compound & space group & system & method & remark & result \\
\hline
NiSiB2O6 & R-3 & for T = 300 K & r²SCAN+U & - & cutoff frequency for 50% of the phonon heat transport 128 cm⁻¹; cutoff frequency for 90% of the phonon heat transport 327 cm⁻¹ \\
Al2MgTe2Se2 & C2 & conduction electrons & HSE06 with spin–orbit coupling & - & maximum S²σ/τ at 300 K for abs(S) ≥ 100 μV/K 2.4 ×10¹⁰ W/(m K² s); maximum S²σ/τ at 600 K for abs(S) ≥ 100 μV/K 8.4 ×10¹⁰ W/(m K² s); maximum S²σ/τ at 900 K for abs(S) ≥ 100 μV/K 40 ×10¹⁰ W/(m K² s) \\
Mg6HfO8 & Fm-3m & electrons & HSE06 with spin–orbit coupling & - & maximum S²σ/τ at 900 K for abs(S) ≥ 100 μV/K 13 ×10¹⁰ W/(m K² s) \\
tetragonal perovskite monostrontium ruthenate & I4/mcm & - & r²SCAN & has imaginary modes; without LO-TO splitting & maximum zone-center phonon frequency (no LO-TO splitting) 645 cm⁻¹ \\